crystal	space group	case	method	remark	ΔEf [eV]
AcBr₂I	Cmcm, orthorhombic	neutral V_Br, 24-atom host supercell, chemical potentials taken from the elemental phases	r2SCAN+D3(BJ)	-	4.22
LiF₂H	P6₃/mmc, hexagonal	neutral V_H, 32-atom host supercell, chemical potentials taken from the elemental phases	HSE06	-	4.18
Ti₂Fe₂IrRhAl₂	P-4m2, tetragonal	neutral V_Ir, 32-atom host supercell, chemical potentials taken from the elemental phases	MS1	doubtful: it includes the strain energy of another functional's geometry	4.62
Sc₃InO₂	Pmmn, orthorhombic	neutral Scᵢ, 24-atom host supercell, chemical potentials taken from the elemental phases	MACE-MPA-0 (machine-learned potential)	-	3.49
HfSnO₄	P-42₁m, tetragonal	neutral Hᵢ, 24-atom host supercell, chemical potentials taken from the elemental phases	SCAN	doubtful: it includes the strain energy of another functional's geometry	1.71
Sr₂Bi₃	Pnna, orthorhombic	neutral V_Sr (site 2 of 2), supercell size: 40 atoms, chemical potential limit: Bi-rich	r2SCAN	doubtful	0.82
CdAl4P4Se	R3m	neutral P vacancy (site 2 of 4), 40-atom cell, from the pure elements	rev-vdW-DF2	doubtful: it includes the strain energy of another functional's geometry	3.98
ordered Mg₀.₁Cd₀.₁Zn₀.₈Te	P1, triclinic	neutral V_Te (site 6 of 10), 40-atom host supercell, chemical potentials taken from the elemental phases	r2SCAN+D4	doubtful: it includes the strain energy of another functional's geometry	3.66
ordered In₀.₈Ga₀.₂As₀.₆Sb₀.₄	Cm, monoclinic	neutral V_As (site 3 of 3), 30-atom host supercell, chemical potentials taken from the elemental phases	PBEsol	-	2.26
Zr₄InN₂	Cmcm, orthorhombic	neutral V_Zr (3-fold site), 28-atom host supercell, chemical potentials taken from the elemental phases	r2SCAN+SOC	doubtful: it includes the strain energy of another functional's geometry	2.13
Ba₂MnPt₃Sn₄	P-4m2, tetragonal	neutral Mn_Pt (5-fold site), 30-atom host supercell, chemical potentials taken from the elemental phases	r2SCAN	-	1.58
B2 YAl	-	neutral Al_Y, supercell size: 32 atoms, chemical potential limit: Al-rich	vdW-DF-cx	doubtful: it includes the strain energy of another functional's geometry	0.27
Co₅Ni₂Ga	Amm2, orthorhombic	neutral Co_Ni (site 1 of 2), 32-atom host supercell, chemical potentials taken from the elemental phases	r2SCAN+rVV10	doubtful: it includes the strain energy of another functional's geometry	0.18
HfTiAsP	P63mc	neutral Ti vacancy, 32-atom cell, from the pure elements	MACE-MPA-0 (machine-learned potential)	-	2.56
Pd₆InSb	P-6m2, hexagonal	neutral V_Pd (site 1 of 2), 24-atom host supercell, chemical potentials taken from the elemental phases	r2SCAN	-	0.94
Au5Cu3Sn8	P-3m1	neutral B interstitial, 48-atom cell, from the pure elements	PBEsol	doubtful	2.93
YZrMo4	F-43m	neutral Mo vacancy, 24-atom cell, from the pure elements	HSE06	doubtful: it includes the strain energy of another functional's geometry	3.41
Ga₆AlSb₇	Cm, monoclinic	neutral V_Sb (site 2 of 7), 42-atom host supercell, chemical potentials taken from the elemental phases	PBEsol	doubtful	2.62
GeBi₂Se₄	R-3m, rhombohedral	neutral Se_Bi, +0.8% biaxial epitaxial strain on (0001) (ordered-phase indexing), 28-atom simulation cell, elemental phases as reference	optB88-vdW	doubtful: it includes the strain energy of another functional's geometry	-0.34
ordered MgIn₄.₅Ga₀.₅	P4/mmm, tetragonal	neutral Mgᵢ, 24-atom host supercell, chemical potentials taken from the elemental phases	r2SCAN	-	-0.29
Ti2VO6	P42/mnm	neutral O vacancy (site 1 of 2), 36-atom cell, from the pure elements	r2SCAN	doubtful: it includes the strain energy of another functional's geometry	3.49
ordered Ge₀.₆Si₀.₄	I4₁/amd, tetragonal	neutral V_Ge (next to 4 Ge), supercell size: 30 atoms, chemical potential limit: Si-rich	HSE06	doubtful: it includes the strain energy of another functional's geometry	3.44
CsMgBr3	P63/mmc	neutral Cs vacancy, 30-atom cell, from the pure elements	r2SCAN+D3(BJ)	doubtful: it includes the strain energy of another functional's geometry	5.80
SrRhGe₃	I4mm, tetragonal	neutral V_Sr, 25-atom host supercell, chemical potentials taken from the elemental phases	LDA	doubtful: it includes the strain energy of another functional's geometry	4.38
AgS₂	Pa-3, cubic	neutral V_S, supercell size: 24 atoms, chemical potential limit: S-rich	PBEsol	-	1.21
Fe2RhPd	P4/mmm	neutral Pd vacancy, 32-atom cell, from the pure elements	r2SCAN	-	2.22
Y₂CS	R-3m, rhombohedral	neutral V_C, 28-atom host supercell, chemical potentials taken from the elemental phases	optB88-vdW	doubtful: it includes the strain energy of another functional's geometry	1.21
CsHg2InTe4	I222	neutral Hg interstitial, 32-atom cell, from the pure elements	optPBE-vdW	doubtful: it includes the strain energy of another functional's geometry	-0.09
BaLaNO	Pmc2₁, orthorhombic	neutral V_O, 32-atom host supercell, chemical potentials taken from the elemental phases	MACE-MPA-0 (machine-learned potential)	doubtful: it relaxed to a cell whose proportions differ from the given one's by over 8%	5.76
Sc3GaO6	Cmc21	neutral O vacancy (site 3 of 4), 40-atom cell, from the pure elements	LDA	doubtful: it includes the strain energy of another functional's geometry	6.81
ordered BaZr₀.₅Ti₀.₅O₃	Fm-3m, cubic	neutral Liᵢ, 40-atom host supercell, chemical potentials taken from the elemental phases	HSE06	doubtful: it includes the strain energy of another functional's geometry	1.54
ordered HfS₀.₂₅Se₀.₂₅Te₁.₅	Pm, monoclinic	neutral V_Hf (site 4 of 4), 24-atom host supercell, chemical potentials taken from the elemental phases	rVV10	-	3.27